According to r²SCAN+U, scheelite-type CrO₄Y has a largest sphere-integrated spin magnetic moment of 0.80 μB. According to r2SCAN, Cr₂GeS₆V [R3] has a largest sphere-integrated spin magnetic moment of 2.68 μB. At the r2SCAN level, Al₁₀Fe₂Yb [Cmcm] shows a largest sphere-integrated spin magnetic moment of 1.04 μB and an energy of the lowest competing magnetic order relative to the lowest altermagnetic order of -4.9 meV per magnetic atom. At the r²SCAN+U level, CaGa₂MoO₆ [C2/c] shows a largest sphere-integrated spin magnetic moment of 1.10 μB.